Simulation summary

Crystal	Symmetry	Case	Functional	Remark	Result
ordered Sr0.5Ca0.5F2	R-3m	Sr monovacancy, in the growth limit that most favours this defect	r2SCAN with HSE06 band edges	further charges may be stable	formation energy (charge +1, Fermi level at VBM) 3.10 eV; formation energy (charge 0, Fermi level at VBM) 4.19 eV; formation energy (charge -1, Fermi level at VBM) 5.76 eV; formation energy (charge -2, Fermi level at VBM) 7.62 eV
Y6In2N	Fm-3m	(110) surface, ending in half a plane of Y over half a plane of Y and Y2In2N	DFT-r2SCAN	-	work function 2.7 eV